Formula, Symmetry, System, Theory, Remark, Result
ZrNb3C4, R-3m, -, PBE, -, D(E) averaged from about 0.4 eV below to about 0.4 eV above EF 0.342 states/eV per atom
LaIrIn5, P4/mmm, "Pt_Ir center, substitution level 1/4", PBE, -, D(E) averaged from about 0.4 eV below to about 0.4 eV above EF 0.358 states/eV per atom
LaBi2, Cmce, -, r²SCAN, doubtful, D(E) averaged from about 0.4 eV below to about 0.4 eV above EF 0.416 states/eV per atom
PtHg2GaPb2, R-3m, "Zn_Ga center, substitution level 1/4", PBE, -, D(E) averaged from about 0.4 eV below to about 0.4 eV above EF 0.374 states/eV per atom
MgScB4, Pmmm, "neutral V_B center (site 2 of 2), simulation box of 24 atoms", PBE, -, D(E) averaged from about 0.4 eV below to about 0.4 eV above EF 0.257 states/eV per atom
C15 HfFe2, Fd-3m, "Mn_Fe center, with 25% manganese", SCAN, -, D(E) averaged from about 0.4 eV below to about 0.4 eV above EF 0.596 states/eV per atom; spin polarisation of the electronic states near the Fermi level 4.09 %; total magnetic moment per cell 7.175 Bohr magnetons; highest spin moment of any atom 2.596 Bohr magnetons
perovskite Ti3AlC, -, "neutral V_Al center, simulation box of 35 atoms", r²SCAN, -, D(E) averaged from about 0.4 eV below to about 0.4 eV above EF 0.649 states/eV per atom
InGaSn4P2, P-6m2, -, PBEsol, -, D(E) averaged from about 0.4 eV below to about 0.4 eV above EF 0.433 states/eV per atom
HfZr2Ti3H6, Pm, -, revPBE, -, D(E) averaged from about 0.4 eV below to about 0.4 eV above EF 0.614 states/eV per atom
TiS2 (titanium disulfide), -, "Al_Ti center in a sheet, with 8.33% aluminum", PBEsol, -, D(E) averaged from about 0.4 eV below to about 0.4 eV above EF 0.147 states/eV per atom
NaCl-type indium phosphide, -, "Bi_In center, substitution level 1/16", PBE, doubtful, D(E) averaged from about 0.4 eV below to about 0.4 eV above EF 0.459 states/eV per atom
LaLuRh6B4, P6/mmm, "neutral Lu-on-Rh antisite, 36-atom cell", PBE, -, D(E) averaged from about 0.4 eV below to about 0.4 eV above EF 0.392 states/eV per atom
SiSn, I-4m2, -, MS2, -, D(E) averaged from about 0.4 eV below to about 0.4 eV above EF 0.086 states/eV per atom
Al2Ir, P4/mmm, "neutral Ir_Al center, simulation box of 24 atoms", PBE, -, D(E) averaged from about 0.4 eV below to about 0.4 eV above EF 0.333 states/eV per atom
TiWAl6, C2/m, "In_Al center (next to 8 Al, 2 Ti and 2 W), substitution level 1/18", PBEsol, -, D(E) averaged from about 0.4 eV below to about 0.4 eV above EF 0.315 states/eV per atom
MoSTe, P3m1, "Bi_S center (site 2 of 4), with 25% bismuth", LDA, -, D(E) averaged from about 0.4 eV below to about 0.4 eV above EF 0.289 states/eV per atom
TiSiGe, P2/c, "neutral V_Si center, simulation box of 24 atoms", PBE, -, D(E) averaged from about 0.4 eV below to about 0.4 eV above EF 0.518 states/eV per atom
MnB2 (manganese diboride), P6/mmm, "neutral B_i center, simulation box of 24 atoms", r²SCAN, -, D(E) averaged from about 0.4 eV below to about 0.4 eV above EF 0.247 states/eV per atom; spin polarisation of the electronic states near the Fermi level 13.04 %; total magnetic moment per cell 0.763 Bohr magnetons; highest spin moment of any atom 2.779 Bohr magnetons
CsCoCl3 (cesium cobalt trichloride), P6_3/mmc, -, PBE, doubtful, D(E) averaged from about 0.4 eV below to about 0.4 eV above EF 0.546 states/eV per atom; spin polarisation of the electronic states near the Fermi level -94.63 %
tetragonal BaNi2As2, I4/mmm, "P substituting for As, 25% P", r²SCAN, -, D(E) averaged from about 0.4 eV below to about 0.4 eV above EF 0.641 states/eV per atom
CaPd5, P6/mmm, "Sr_Ca center, substitution level 1/6", r2SCAN+SOC, -, D(E) averaged from about 0.4 eV below to about 0.4 eV above EF 0.769 states/eV per atom
YPtCu4, F-43m, "neutral V_Y center, simulation box of 24 atoms", PBEsol, -, D(E) averaged from about 0.4 eV below to about 0.4 eV above EF 0.411 states/eV per atom
Ga2AsI, Cm, -, r2SCAN+rVV10, -, D(E) averaged from about 0.4 eV below to about 0.4 eV above EF 0.158 states/eV per atom
Ti6C5N, P-3m1, -, PBE, -, D(E) averaged from about 0.4 eV below to about 0.4 eV above EF 0.209 states/eV per atom
CaCuP, P6_3/mmc, -, LDA, doubtful, D(E) averaged from about 0.4 eV below to about 0.4 eV above EF 0.109 states/eV per atom
HfNb2MnP2, Pmn21, -, PBE, -, D(E) averaged from about 0.4 eV below to about 0.4 eV above EF 0.542 states/eV per atom; spin polarisation of the electronic states near the Fermi level 4.34 %; highest spin moment of any atom 2.329 Bohr magnetons
RuCo5Al6, P4/mmm, "neutral Al_Co center (site 2 of 3), simulation box of 24 atoms", r2SCAN+rVV10, -, D(E) averaged from about 0.4 eV below to about 0.4 eV above EF 0.333 states/eV per atom; spin polarisation of the electronic states near the Fermi level 34.14 %; total magnetic moment per cell 2.984 Bohr magnetons; highest spin moment of any atom 0.735 Bohr magnetons
La5Pb3, P63/mcm, "Al substituting for Pb, 1 in 12", PBE, -, D(E) averaged from about 0.4 eV below to about 0.4 eV above EF 1.126 states/eV per atom
Na4MgAu, I422, -, PBE, -, D(E) averaged from about 0.4 eV below to about 0.4 eV above EF 0.374 states/eV per atom
NiAl2, P-3m1, "Sn_Al center, substitution level 1/18", LDA, -, D(E) averaged from about 0.4 eV below to about 0.4 eV above EF 0.421 states/eV per atom
ZrTa2C3, Pmmm, "neutral V_C center (site 1 of 4), simulation box of 24 atoms", r²SCAN, -, D(E) averaged from about 0.4 eV below to about 0.4 eV above EF 0.261 states/eV per atom
CuZnS2, P-4m2, -, PBE, -, D(E) averaged from about 0.4 eV below to about 0.4 eV above EF 0.590 states/eV per atom; arithmetic mean of the Voigt and Reuss shear moduli 22.15 GPa; E_VRH 60.46 GPa; elastic modulus C11 106.9 GPa; elastic modulus C12 47.15 GPa; elastic modulus C13 66.52 GPa